Computed values

According to HSE06, Rb₂AgNiF₆ [Fm3̄m, No. 225] has a density of states within about 0.2 eV of the Fermi level of 0.131 states/eV per atom, a spin polarisation near the Fermi level of 100 % and a largest spin moment on one atom of 1.536 μB.